learned potential, on a structure that it relaxed and DFT didn't predicts that the (010) Fe4Al3 surface (space group C2/m, no. 12) (slab: large) has a COOH adsorption energy from a machine learning potential (structure relaxed with that potential, not DFT) of -0.94 eV, a HCOO adsorption energy from a machine learning potential (structure relaxed with that potential, not DFT) of -1.29 eV and a MLIP adsorption energy difference (COOH minus HCOO) on an MLIP-relaxed structure without DFT relaxation of 0.342 eV. DFT-HSE06 predicts that Ca2HgZnSe4 (space group I-42m, no. 121) has a calculated energy band gap of 2.01 eV. an optimally tuned hybrid (PBE-based) predicts that Sr3GaP3 (space group Cmce, no. 64) has a tuned short-range Hartree–Fock exchange fraction of 24.5 % and a Wannier function spread (tuning orbital) of 3.37 Å². the study of a defect (r2SCAN+rVV10, against HSE06's band edges) predicts that Co on As's site in BiAsTe3 (space group P21/m) has a mid-gap defect formation energy in the most favourable chemical-potential limit of 1.28 eV and an E_form (lowest-energy defect site, midgap E_F, growth conditions favouring the defect) of 1.28 eV. DFT-r2SCAN gives SmZn12 (space group I4/mmm, no. 139) a formation enthalpy of -0.23 eV per atom. DFT-r2SCAN predicts that SrCaInN (space group Cmcm, no. 63) has a compression modulus of 43 GPa. the study of adsorption in HSE06+D4 (starting from r2SCAN's structures) predicts that the (001) TaNb4B6 surface (space group Amm2, no. 38) (remark: on one of two sides that nearly tie) has an E_ads(H) from HSE06+D4 of -1.32 eV. DFT-r2SCAN gives ScFe6Sn6 (space group P6/mmm, no. 191) a largest atomic magnetic moment of 2.70 Bohr magnetons, a magnetisation μ_0M of 0.00 T, an abs(P(E_F)) of 0.00 % and a ferromagnetic stabilization energy relative to the lowest competing magnetic order of -11 meV per magnetic atom. r2SCAN+rVV10 gives TlTaSe3 (space group Pnma, no. 62) a cell volume per atom of 25.7 Å3/atom. DFT-r2SCAN gives the (10-11) surface of Mn3TeO6 (space group R-3) a surface energy of 0.72 J/m2. DFT-r2SCAN gives Ra7Co6O19 (space group C2/m, no. 12) a formation enthalpy of -1.97 eV per atom. DFT-r2SCAN predicts that Zr2Co2Ga (space group Immm, no. 71) has a shear modulus μ of 55 GPa and a Young's modulus of elasticity of 146 GPa. DFT-r2SCAN predicts that a neutral vacancy on the Ti sublattice (VTi) in TiNiIr2 (space group P4/mmm, no. 123) has a change in total supercell magnetisation on introducing a vacancy of 0.00 Bohr magnetons. r2SCAN+rVV10 gives Cd2Sn2AsP3 (space group C2, no. 5) a shear modulus μ of 30 GPa and a Young's modulus of elasticity of 77 GPa. DFT-PBEsol predicts that Pd13Al2 (space group C2/m) has a net spin moment of 0.00 μB per atom. DFT (LDA) gives the (114) D022 TaPd3 surface (space group I4/mmm, no. 139) a vacuum work function of 4.91 eV. DFT-r2SCAN gives Zr4SiC3 (space group P6_3/mmc, no. 194) a formation enthalpy of -0.94 eV per atom. DFT-r2SCAN gives Pr2AsSe (space group R-3m, no. 166) (ISPIN = 1) a formation enthalpy of -2.01 eV per atom. r2SCAN+rVV10 gives Bi5S8 (space group F-43m, no. 216) a cell volume per atom of 29.7 Å3/atom. r2SCANh predicts that CaMg7Ga16Si8As32 (space group I-42m, no. 121) has a calculated energy band gap of 1.61 eV. r2SCAN+U predicts that the (10-14) NaBi2FeO6 surface (space group R3, no. 146) has a surface energy of 0.74 J/m2. DFT-r2SCAN predicts that CuAuS (space group Cmcm, no. 63) has a compression modulus of 69 GPa. DFT-HSE06 gives K2Sn2Se5 (space group C2/c, no. 15) a calculated energy band gap of 1.64 eV. DFT-r2SCAN predicts that the (111) CrB-type VB surface has a surface energy of 3.50 J/m2.